Computed values

Mg2HfSnO6 [R3], neutral Sn-on-Hf antisite, 40-atom cell, from the pure elements | PBEsol | ΔEf: 5.22 eV
Ir3Si7 [Im-3m], neutral vacancy on the Si sublattice (next to 4 Ir), 40-atom cell, Ir-rich | r2SCAN | ΔEf: 0.18 eV
Mo2IrRh [Pmm2], neutral Mo-on-Rh antisite, 32-atom cell, from the pure elements | r2SCAN | ΔEf: 1.55 eV
Pd3In [P63/mmc], neutral vacancy on the Pd sublattice, 24-atom cell, Pd-rich | PET-OMat-S (machine-learned potential) | ΔEf: 1.11 eV